Simulation summary

With DFT (PBEsol), we obtain for Hg2Zn4S2Te3Se in Cm a volume of 26.1 Å³ per atom. Calculations on Al5 Co2 Ni1 Rh1 Ru1 in Amm2 with MACE-MPA-0 (machine-learned potential) yield a heat of formation of -0.73 eV/atom.